Calculated properties

According to DD-PBE0 on r2SCAN geometries, ordinary-density a-SiO₂ from a bond-switching model, with one extra Mg atom (mean over cells' lowest sites) (remark: not checked against measurements; the glass is a bond-switching model) has a transition level above valence band (+2/0) of 6.36 eV.
At the r2SCAN with HSE06 band edges level, a substitutional arsenic impurity at the titanium site (As_Ti) in tetragonal BTO (space group P4mm) (remark: the perfect host is probably unstable at 0 K; the host's gap is unsure; this method missed its lab check) shows a transition level above valence band (+1/-1) of 2.53 eV and a transition level below conduction band (+1/-1) of 0.78 eV.
At the HISS level, a substitutional arsenic impurity at the oxygen site (As_O) in monoclinic hafnia (space group P2₁/c) (on the O site with 3 Hf neighbours at a mean 2.08 Å, net spin 0 μB at charge +7 and 1 μB at charge +6) (remark: it has rearranged away from the named sites; one charge is never the lowest (negative U); an unsure charge correction; this method missed its lab check) shows a transition level above valence band (+7/+6) of 2.79 eV and a transition level below conduction band (+7/+6) of 3.79 eV.
At the r2SCAN+rVV10 with HSE06 band edges level, aluminum in an interstitial position (Alᵢ) in alpha-germanium selenide (remark: a lower state may be missing) shows a transition level above valence band (+3/+1) of 0.47 eV and a transition level below conduction band (+3/+1) of 0.88 eV.
At the hybrid DFT (HSE06) level, one N atom replacing one O atom in amorphous In-Ga oxide (In:Ga atomic ratio 1:2) (at an O site originally bonded to Ga at 1.88 Å, Ga at 1.94 Å, Ga at 2.03 Å, Ga at 2.07 Å) (remark: a learned potential made the glass; not checked against measurements, and a related check on crystals missed; one site in one model) shows a transition level above valence band (+1/-1) of 2.01 eV.
According to hybrid DFT (HSE06), a substitutional bromine impurity at the silicon site (Br_Si) in FeSi-type ruthenium monosilicide (remark: an unsure finite-size correction; spin-orbit coupling matters here, and is left out; a less sure level; a level near a band edge may be too shallow; this method missed its lab check) has a transition level above valence band (+1/0) of 0.43 eV and a transition level below conduction band (+1/0) of 0.32 eV.
At the r2SCAN with HSE06 band edges level, vanadium (V, which isn't a vacancy) on Al's site in α-Al2O3 (space group R-3c) (remark: less sure for a partly filled d or f shell; the host's gap may be too narrow; this method missed its lab check) shows a transition level above valence band (+2/+1) of 1.92 eV, a transition level below conduction band (+2/+1) of 6.19 eV, a transition level above valence band (+1/0) of 3.06 eV, a transition level below conduction band (+1/0) of 5.05 eV, a transition level above valence band (0/-1) of 5.22 eV and a transition level below conduction band (0/-1) of 2.89 eV.
According to dielectric-dependent range-separated hybrid r2SCAN, 2V_Se (adjacent, on opposite sides of the layer) in free-standing monolayer 1T-PtSe₂ (remark: an unsure charge correction; such values missed their lab check) has a transition level above valence band (+2/+1) of -0.06 eV, a transition level below conduction band (+2/+1) of 2.53 eV and a transition level relative to the vacuum level (+2/+1) of -6.50 eV.
At the DFT (r2SCAN) level, N on Ga's site in wurtzite GaN (space group P63mc) (in its lowest form at each charge) (remark: not checked against measurements) shows a transition level above valence band (+2/+1) of 0.45 eV, a pressure coefficient of the transition level's height above the valence band (+2/+1) of -45 meV/GPa and a pressure coefficient of the transition level's depth below the conduction band (+2/+1) of 81 meV/GPa.
At the DFT (r2SCAN) level, Cl on C's site in 4H-SiC (space group P63mc) (on the hexagonal site of C, net spin 0 μB at charge +3 and 1 μB at charge +2, in a metastable form at charge +3) (remark: this method missed its lab check) shows a transition level above valence band (+3/+2) of 1.31 eV and a transition level below conduction band (+3/+2) of 1.29 eV.
According to DD-PBE0 on r2SCAN geometries, an extra Ru atom in amorphous Y2Si2O7 (mean over cells' lowest sites) (remark: not checked against measurements; a learned potential made the glass) has a transition level above valence band (+4/+3) of 2.16 eV, a transition level above valence band (+3/+2) of 2.97 eV, a transition level above valence band (+2/+1) of 4.27 eV, a transition level above valence band (+1/0) of 4.78 eV and a transition level above valence band (0/-1) of 5.11 eV.
According to r2SCAN+rVV10, Ta on Mo's site beside a vacancy of S in free-standing monolayer 2H-MoS2 (remark: such values missed their lab check) has a transition level above valence band (+1/0) of -0.26 eV, a transition level below conduction band (+1/0) of 2.03 eV, a transition level relative to the vacuum level (+1/0) of -6.42 eV, a transition level above valence band (0/-1) of 0.64 eV, a transition level below conduction band (0/-1) of 1.13 eV and a transition level relative to the vacuum level (0/-1) of -5.52 eV.